First-principles data

P replacing O in ordered Hf0.5Zr0.5O2 (P-1) (chemically ordered alloy, 2i lattice site, neighbour shell of 1 Hf, 2 Zr and 1 O with mean radius 2.20 Å) was studied in r2SCAN meta-GGA, where its nearest-neighbor P-O distance (charge state +7) equals 1.52 angstrom and its off-center displacement of P (charge state +7) equals 2.14 angstrom.